Calculated properties

Crystal & System & Method & Remark & Bader charge of Hf (ground state) [e] & Bader charge of Hf (with the core hole, counting its charge) [e] \\
\hline
hydroxylated m-HfO$_{2}$(-111) with terminal and bridging OH coverages of 2.3 and 2.3 nm⁻² & surface Hf atom (bonded to 6 O, and to O of the adsorbate; 1.8 Å below the adsorbate-free surface's top heavy atom) beside intact adsorbed EtCOOH, coverage 0.76 per nm² & r2SCAN on r2SCAN+rVV10 geometries & at best metastable, as a reacted form is lower & 2.69 & 2.83 \\